Crystal  Functional  Effective metal work function [eV]
ZrN on 2.3 nm HfO2 and 0.7 nm SiO2, cap plane with 2 Al, oxygen plane with 3 vacant, contact plane with 4 vacant, second plane with 2 O  PBEsol interface lineup with HSE06 oxide band edges  4.54